DFT results

r2SCAN ΔSCF with a full core hole predicts that H2N–Si–Si–H dimers has a N 1s binding energy shift of 0.00 eV, a left-atom Si 2p BE shift of 0.61 eV and a Si 2p CLS (right atom) of 0.25 eV.